At the HSE06 level, AlMoV2 (Ama2, orthorhombic) shows a density of states within about 0.4 eV of the Fermi level of 0.737 states/eV per atom. At the optB88-vdW level, MoRh8 (I4/mmm, tetragonal) shows a density of states within about 0.4 eV of the Fermi level of 1.041 states/eV per atom.